DFT results

formula; space group; case; method; result; observed
InGaB4As6; Cm; -; HSE06; "lattice constant a 6.324 Å; b-axis length 10.85 Å; c 6.322 Å; calculated density 5.556 g/cm^3; mean nearest-neighbor separation 2.150 Å; conventional unit cell angle β 111.1 °"; -
Ca2Si3O8; C2/m, monoclinic; +1% (001) biaxial strain; HSE06; "lattice constant a 11.12 Å; b-axis length 5.635 Å; c 4.645 Å; calculated density 3.556 g/cm^3; mean nearest-neighbor separation 1.832 Å; distance from calcium to the closest atom in its first coordination shell 2.253 Å"; -
Ag-Sn compound Ag4Sn; C2/m, monoclinic; +2.4% (100) biaxial strain; r²SCAN; "lattice constant a 9.338 Å; b-axis length 4.355 Å; c 6.696 Å; calculated density 9.768 g/cm^3; mean nearest-neighbor separation 2.885 Å; distance from silver to the closest atom in its first coordination shell 2.879 Å"; unstrained Ag4Sn (Mg type (hP2), P63/mmc): density = 10 g/cm³
Au-Ag-In-Ga compound Au8Ag2InGa; C2/m, monoclinic; Immm ordering; PBEsol; "lattice constant a 8.171 Å; b-axis length 8.380 Å; c 6.336 Å; calculated density 15.96 g/cm^3; mean nearest-neighbor separation 2.830 Å"; -